Calculated properties

Sc2InGaN4 (space group Fmmm) was studied in r²SCAN (remark: doubtful: it includes the strain energy of another functional's geometry), where its ΔE vs. Pmm2 order equals 4.267 meV atom⁻¹.

HgCdSeTe (space group P2221) was studied in SCAN (remark: doubtful: it includes the strain energy of another functional's geometry), where its ΔE vs. Pmm2 order equals -1.588 meV atom⁻¹.

ordered WS₁.₅Se₀.₅ (space group P2₁/m, No. 11) was studied in HSE06 (remark: doubtful: it includes the strain energy of another functional's geometry), where its ΔE vs. Pmm2 order equals -1.239 meV atom⁻¹.

AgCd₂AlTe₄ (silver cadmium aluminum telluride) (space group Pm, No. 6) was studied in MACE-MPA-0 (machine-learned potential), where its ΔE vs. Pmm2 order equals -13.31 meV atom⁻¹.